HSE06@PBE gives Pb2HfSnO6 (space group P4/mmm, #123) a calculated energy gap of 3.59 eV.
HSE06@PBE predicts that ordered Mg0.5Zn0.5S0.75Se0.25 (space group P3m1, #156) has a calculated energy gap of 2.90 eV.